{"compound": "SiO2 (amorphous, Si-CH3 coverage 4.1 nm⁻²)", "system": "O atom (in a molecule with no bond to the surface; bonded to C) of intact adsorbed benzaldehyde, coverage 0.69 per nm²", "method": "HSE06 ΔSCF on r²SCAN+rVV10 geometries", "remark": "not checked against measurements; one small patch, and a learned potential made the glass; at best metastable, as a reacted form is lower", "core-level O 1s binding-energy shift (relative to O bonded to C in gaseous benzaldehyde) [eV]": -1.14}